Simulation summary

Crystal & Symmetry & Case & Theory & Remark & Result \\
\hline
AlV₄B₅ & Amm2 & - & TM & doubtful: it includes the strain energy of another functional's geometry & formation energy -0.67 eV/atom \\
1T-tantalum(IV) sulfide & - & - & rVV10 & - & density of states within about 0.4 eV of the Fermi level 0.477 states/eV per atom \\
ordered Hf₁.₅Zr₀.₅TaWSi₂ & Pm & - & DFT (r2SCAN) & - & density of states within about 0.4 eV of the Fermi level 0.249 states/eV per atom; energy of mixing from Hf2TaWSi2 and Zr2TaWSi2 in the Pmn21 structure 0.390 meV/atom \\
ordered Cs₁.₅Rb₀.₅HgSn & Pm & Sr_Rb center, substituted fraction x = 1/4 & DFT (r2SCAN) & - & lattice constant a 6.860 Å; lattice constant b 6.960 Å; lattice constant c 7.830 Å; mean distance from the doped site to its 15 nearest neighbours 4.293 Å; change in volume per atom -2.758 % \\
ordered CdSe₀.₅Te₀.₅ & Cm & Bi_Se center (site 4 of 4), substituted fraction x = 1/8 & TM & - & net spin moment of the cell 1 μB; largest spin moment on one atom 0.288 μB \\
ScCo2BSi & I4mm & (100) surface, 3.6 Å film & PET-OMat-S (machine-learned potential) & - & surface energy 2.28 J/m2 \\
ZnAgSrSi₂ & I4̄m2 & (100) surface plane, thickness t = 4.3 Å & HSE03 & - & work function 3.47 eV \\
Zn₄Pt₄La₃ & C2/m & La_Pt⁰ center (next to 2 Zn), 33 atoms per supercell, pure elements as reference & PET-MAD-S 1.6 (machine-learned potential) & - & formation energy 3.49 eV \\